HSE06 gives Ba<sub>2</sub>Ge<sub>2</sub>Mg<sub>6</sub>Si (No. 38) (remark: doubtful: it includes the strain energy of another functional's geometry) an excess enthalpy over a mechanical mixture of P-62m Ba<sub>2</sub>Mg<sub>6</sub>Ge<sub>3</sub> and P-62m Ba<sub>2</sub>Mg<sub>6</sub>Si<sub>3</sub> of 0.013 meV per atom.